First-principles data

| compound | space group | case | theory | average volume per atom [Å³ per atom] |
|---|---|---|---|---|
| orthorhombic ordered Hf0.5Zr0.5Se5 | Amm2 | -3.6% biaxial strain in the (001) plane | rVV10 | 25 |